First-principles data

DFT (PBEsol) run on ordered Cd0.5Hg0.5S0.5Se0.5 (No. 160) finished: formation energy = -0.4 eV per atom
DFT-LDA run on Ta2NbC3 (P-3m1) finished: formation energy = -0.7 eV per atom